crystal	case	functional	remark	result
wurtzite GaN with 4.17% Sr and 4.17% Zr on the cation sublattice	zero stress, single Ga₄₄Sr₂Zr₂N₄₈ SQS, monodomain state	r2SCAN+rVV10	-	piezoelectric tensor component e33 at fixed internal coordinates -0.87 C/m²; internal-strain term of e33 1.85 C/m²; clamped-ion elastic constant C33 424 GPa
polar orthorhombic (Pca21) Hf0.5Zr0.5O2 with Ba on 6.25% of the cation sites and compensating vacancies on 3.12% of the O sites	(111) film at +2% biaxial strain, one quasi-random Hf15Zr15Ba2O62 cell, single domain, axis 1 the long one and 3 along the polarization as counted from fluorite	r2SCAN+rVV10	the polar phase is strongly distorted; functionals disagree widely	piezoelectric tensor component e33 at fixed internal coordinates 0.41 C/m²; internal-strain term of e33 -1.88 C/m²
w-GaN:B with B at 4.17% of cation sites	(0001) film, +3% biaxial strain, one Ga₄₆B₂N₄₈ SQS, single-domain	r2SCAN+rVV10	-	piezoelectric tensor component e33 at fixed internal coordinates -0.75 C/m²; internal-strain term of e33 1.88 C/m²; clamped-ion elastic constant C33 433 GPa
w-Ga₀.₇₅Sc₀.₂₅N:Al with Al at 8.33% of cation sites	zero stress, single Ga₃₂Sc₁₂Al₄N₄₈ SQS, monodomain state	r2SCAN+rVV10	-	piezoelectric tensor component e33 at fixed internal coordinates -0.84 C/m²; internal-strain term of e33 2.45 C/m²; clamped-ion elastic constant C33 384 GPa
polar Pca2₁ phase of ZrO₂ with 6.25 cat.% Y and 6.25 cat.% Ta	single-domain (001) epitaxial film at -2% in-plane biaxial strain, single Zr₂₈Y₂Ta₂O₆₄ SQS, 1 ∥ long axis, 3 ∥ polarization defined relative to the fluorite phase	r2SCAN+rVV10	-	piezoelectric tensor component e33 at fixed internal coordinates 0.69 C/m²; internal-strain term of e33 -1.72 C/m²; clamped-ion elastic constant C33 438 GPa
layer-ordered wurtzite AlN with Sc on 16.7% of cation sites, filling one basal plane after the next adjacent one	monodomain state, Al₄₀Sc₈N₄₈ cell at its equilibrium lattice parameters	r2SCAN+rVV10	-	piezoelectric tensor component e33 at fixed internal coordinates -0.51 C/m²; internal-strain term of e33 2.06 C/m²; clamped-ion elastic constant C33 418 GPa
w-Al₀.₈₃Sc₀.₁₇N:Lu with Lu at 12.5% of cation sites	zero stress, single Al₃₄Sc₈Lu₆N₄₈ SQS, monodomain state	r2SCAN+rVV10	-	piezoelectric tensor component e33 at fixed internal coordinates -0.49 C/m²; internal-strain term of e33 2.79 C/m²; clamped-ion elastic constant C33 376 GPa
Hf-substituted wurtzite Al₀.₇₅Sc₀.₂₅N (cation-site fraction 6.25%) with compensating cation vacancies (cation-site fraction 2.08%)	(0001) film, -2% biaxial strain, one Al₃₂Sc₁₂Hf₃N₄₈ SQS, single-domain	r2SCAN+rVV10	-	piezoelectric tensor component e33 at fixed internal coordinates -0.55 C/m²; internal-strain term of e33 2.80 C/m²; clamped-ion elastic constant C33 407 GPa